Calculations on vanadium monosulfide (VS) (Cmcm) with r²SCAN yield a mean linear thermal expansion (100 K) of 4.2 ppm/K, a mean linear thermal expansion (200 K) of 8.6 ppm/K, a mean linear thermal expansion (300 K) of 10.1 ppm/K, a mean linear thermal expansion (400 K) of 10.7 ppm/K, a mean linear thermal expansion (500 K) of 11.0 ppm/K and a mean linear thermal expansion (700 K) of 11.3 ppm/K.
Calculations on BLaPt2 (P6222) with r²SCAN yield a mean linear thermal expansion (100 K) of 7.5 ppm/K, a mean linear thermal expansion (200 K) of 8.9 ppm/K, a mean linear thermal expansion (300 K) of 9.4 ppm/K, a mean linear thermal expansion (400 K) of 9.7 ppm/K, a mean linear thermal expansion (500 K) of 9.8 ppm/K and a mean linear thermal expansion (700 K) of 10.0 ppm/K.
Calculations on In2O6SnZn (R3) with r²SCAN yield a mean linear thermal expansion (100 K) of 3.2 ppm/K, a mean linear thermal expansion (200 K) of 6.0 ppm/K, a mean linear thermal expansion (300 K) of 7.5 ppm/K, a mean linear thermal expansion (400 K) of 8.2 ppm/K, a mean linear thermal expansion (500 K) of 8.6 ppm/K and a mean linear thermal expansion (700 K) of 9.0 ppm/K.
With r²SCAN, we obtain for fcc iridium a mean linear thermal expansion (100 K) of 4.6 ppm/K, a mean linear thermal expansion (200 K) of 6.1 ppm/K, a mean linear thermal expansion (300 K) of 6.4 ppm/K, a mean linear thermal expansion (400 K) of 6.6 ppm/K, a mean linear thermal expansion (500 K) of 6.7 ppm/K and a mean linear thermal expansion (700 K) of 6.8 ppm/K. As measured, it has a linear thermal expansion coefficient of 6.4 10⁻⁶/K (fcc).
Calculations on BeHgSe2 (I-42d) with r²SCAN yield a mean linear thermal expansion (1000 K) of 10.3 ppm/K and a mean linear thermal expansion (1300 K) of 10.3 ppm/K.
Calculations on W (Im-3m) with r²SCAN yield a mean linear thermal expansion (100 K) of 2.8 ppm/K, a mean linear thermal expansion (200 K) of 3.9 ppm/K, a mean linear thermal expansion (300 K) of 4.2 ppm/K, a mean linear thermal expansion (400 K) of 4.3 ppm/K, a mean linear thermal expansion (500 K) of 4.4 ppm/K and a mean linear thermal expansion (700 K) of 4.4 ppm/K. In experiments on W (Im-3m), the linear thermal expansion coefficient is 4.3 10⁻⁶/K.
With r²SCAN, we obtain for Y5Ge3 (P63/mcm) a mean linear thermal expansion (1000 K) of 10.8 ppm/K.
With r²SCAN, we obtain for stannite Cu2HgGeS4 (I-42m) a mean linear thermal expansion (1000 K) of 11.6 ppm/K and a mean linear thermal expansion (1300 K) of 11.7 ppm/K.